crystal & symmetry & method & V/N [Å³ per atom] \\
\hline
Al2MgSi2 & #164 & PET-MAD-S 1.6 (machine-learned potential) & 19.1 \\